Computed values

| Formula | Symmetry | System | Method | Remark | Result |
|---|---|---|---|---|---|
| Fe$_{8}$N | I4/mmm | (101) face, d$_{slab}$ = 12.4 Å | PBEsol | - | work function Φ 4.96 eV |
| Ca$_{2}$Pd$_{4}$SnSi$_{3}$ | P-4m2 | indium at the tin position (In$_{\mathrm{Sn}}$), 1/4 substitution | r2SCAN | - | density of states N(E) averaged over approximately E$_{F}$ ± 0.4 eV 0.441 states/eV per atom |
| Pd4Ag | R-3m | neutral Ag vacancy, 35-atom cell, Pd-rich | r2SCAN | - | formation energy E$_{f}$ 1.06 eV |
| ZrCoPt2 | I4/mmm | - | r2SCAN | - | formation energy from the elements -0.81 eV/atom |
| Ta$_{3}$MoS$_{6}$Se$_{2}$ | Imm2 | nitrogen at the sulfur position (N$_{\mathrm{S}}$) (site 2 of 3), 1/12 substitution | HSE06+D3(BJ) | - | density of states N(E) averaged over approximately E$_{F}$ ± 0.4 eV 0.276 states/eV per atom |
| CsRb$_{2}$Au$_{3}$Sb$_{2}$ | C2/m | - | r2SCAN0 | - | strong-absorption edge at α = 10 × 10⁴ cm⁻¹ 2.830 eV; optical reflectance for 589 nm light 27.41 %; n(589 nm) 3.197; extinction coefficient at 589 nm 0.000; n(193 nm) 1.230; extinction coefficient at 193 nm 1.660 |
| MgSc4Ag | - | (101) film, about 13 Å thick, with Zr for the outermost Sc | PBEsol | - | density of states N(E) averaged over approximately E$_{F}$ ± 0.2 eV 1.476 states/eV per atom |
| CaNi5Al7 | Imm2 | neutral Al-on-Ni antisite (next to 6 Al and 4 Ni), 26-atom cell, from the pure elements | MS0 | doubtful: it includes the strain energy of another functional's geometry | formation energy E$_{f}$ -0.14 eV |
| TlCdInBr6 | P312 | (11-20) surface, 3.5 Å film | r2SCAN | - | specific surface energy 0.11 J/m2 |
| Y$_{2}$SiSe | R-3m | - | SevenNet-0 (machine-learned potential) | - | V/N 25.1 A^3/atom |
| MgTi4O8 | F-43m | - | LDA | - | density of states N(E) averaged over approximately E$_{F}$ ± 0.4 eV 0.370 states/eV per atom |
| Ni$_{2}$BiSbO$_{8}$ | Imm2 | - | rMS-RPBEl | doubtful: it includes the strain energy of another functional's geometry | formation energy from the elements -0.78 eV/atom |